Computed values

An O atom (bonded to 3 Ga and 1 Zn; to 2 Ga and 2 Zn without the defect; 3.39 Å from the defect) at interstitial H (charge +1; as a hydroxyl; nearest metals Ga at 2.4 Å, Ga at 2.4 Å, Ga at 2.5 Å, Ga at 2.9 Å and Zn at 3.1 Å) in Ga-Zn-O in the amorphous phase (Ga:Zn at. ratio 5:1) was studied in r²SCAN (remark: such values missed their lab check; a learned potential made the glass), where its quadrupole coupling C_Q of ¹⁷O equals -3.48 MHz and its field-gradient asymmetry η equals 0.29.